Simulation summary

[HSE06-D3(BJ)//r2SCAN+rVV10 with a CCSD(T) cluster correction] α-cristobalite SiO2(101) terminated by 4.9 non-geminal single silanol groups per nm², reaction O-MoCl4* + H2S → O-MoCl3(SH)* + HCl (co-reactant's ligand exchange; following O-H* + MoCl5 → O-MoCl4* + HCl; the grafted Mo is bonded to one O of the surface), A = 1.63 nm² per surface cell (remark: not checked against measurements): energy of adsorption before reaction, with negative values for bound states = -0.70 eV, energy change on going from the separated reactants to the separated products = -0.02 eV, energy change from separated reactants to products still adsorbed on the surface = -0.48 eV, product desorption energy = 0.46 eV